ScAs on diamond(110)
functional: r²SCAN
interface energy: 3.94 J/m^2

scheelite-type ZrGeO₄(112) deposited on monoclinic V₂O₅(001)
functional: r2SCAN+rVV10 with HSE06 band edges
hole barrier from ZrGeO₄ into V₂O₅: 1.26 eV
electron barrier from V₂O₅ into ZrGeO₄: 4.25 eV

trigonal La₂O₃(0001) deposited on hexagonal SrIn₂P₂(0001)
functional: r2SCAN+rVV10 with HSE06 band edges
hole barrier from La₂O₃ into SrIn₂P₂: -3.72 eV
electron barrier from SrIn₂P₂ into La₂O₃: 0.56 eV

monoclinic LaTaO₄(100) covered by orthorhombic P(010)
functional: r2SCAN+rVV10
W_sep: 0.46 J/m^2
minimum interfacial distance: 2.90 Å
interfacial dipole energy: 0.05 eV

Fm-3m ZrO2(111) on Cmcm InBr(111)
functional: r2SCAN+rVV10 with HSE06 band edges
hole barrier from ZrO₂ into InBr: -3.17 eV
electron barrier from InBr into ZrO₂: 0.52 eV

orthorhombic V₂MoO₈(010) covered by hexagonal Zr(0001)
functional: r2SCAN+rVV10
minimum interfacial distance: 2.11 Å
interfacial dipole energy: -2.27 eV

Ir(001)/scheelite-structured BaWO₄(001)
functional: r2SCAN+rVV10 with HSE06 band edges
electron injection barrier: 2.31 eV

hexagonal WSe₂(0001) deposited on cubic AlSb(111)B
functional: r2SCAN+rVV10 with HSE06 band edges
hole barrier from WSe₂ into AlSb: -0.81 eV
electron barrier from AlSb into WSe₂: -0.95 eV

TiC on AlN(0001̄)
functional: r²SCAN
interface energy: 1.40 J/m^2

Nb(110)/Ti-terminated 211 MAX-structured Ti₂SC(0001)
functional: r2SCAN+rVV10
W_sep: 4.15 J/m^2
adhesion work (no more than twice the surface energy of the metal): 4.15 J/m^2
contact angle θ: 48 °
equilibrium interfacial distance d0: 2.53 Å

La(111) on ZnWO4(010) (wolframite structure)
functional: r2SCAN+rVV10
equilibrium interfacial distance d0: 0.69 Å

Al on AlGaSb₂(001)
functional: r²SCAN
interface energy: 0.86 J/m^2